- LaRu2GeP (space group I4mm): MS-PBEl density of states N(E) averaged over approximately E_F ± 0.2 eV 0.426 states/eV per atom